SrPb2F6 in P-3m1 by SevenNet-0 (machine-learned potential) => volume 17.6 Å^3/atom
CsRbAgSbCl6 in F-43m, substitutional arsenic impurity at the antimony site, 1 in every 4 substituted by DFT-r2SCAN => a 10.59 Å, volume change per atom -1.794 %
Ge3BrI5 in P3m1, substitutional indium impurity at the germanium site (site 2 of 3), x_In = 16.7% by rVV10 (remark: doubtful) => calculated largest Eg near the Fermi energy 0.352 eV
TiZrGe2Si2 in F222 by DFT-PBEsol => density of states within about 0.4 eV of the Fermi energy 0.359 states/eV per atom
ordered Si0.5Ge2.5N4 in I-4, neutral germanium vacancy (site 1 of 2), 28-atom supercell, elemental reference states by DFT-PBEsol => formation enthalpy 8.29 eV
ordered Hf0.25Zr0.75O2 in I-42m, neutral zirconium vacancy (site 1 of 2), supercell of 24 atoms by DFT (LDA) => calculated largest Eg near the Fermi energy 3.463 eV, calculated HOMO-LUMO gap 0.000 eV
KNaZn2F6 in Fm-3m by DFT-PBEsol => electron effective mass 0.44 mₑ
In5GaSe6, sheet by DFT-r2SCAN => a 3.986 Å, b-axis lattice constant 20.75 Å, out-of-plane distance between the outermost atoms 5.409 Å
ordered Sn0.1Ge0.6Si0.3 in R3m, neutral tin-on-germanium antisite (site 6 of 6), 30-atom supercell, elemental reference states by MACE-MPA-0 (machine-learned potential) => formation enthalpy 0.22 eV
PdBi in P63/mmc, substitutional lead impurity at the bismuth site, 1 in every 16 substituted by PET-OMAD-S (machine-learned potential) => substitution energy 0.16 eV
ScTa3Re2 in Imm2 by PET-OMAD-S (machine-learned potential) => ΔEf -0.13 eV atom⁻¹
PtNiAl3 in P3m1 by DFT-PBE => density of states within about 0.2 eV of the Fermi energy 0.215 states/eV per atom, Voigt–Reuss–Hill shear modulus 75.64 GPa, VRH-averaged elastic modulus E 192.4 GPa, second-order elastic constant C11 227.6 GPa, second-order elastic constant C12 95.15 GPa, second-order elastic constant C13 82.32 GPa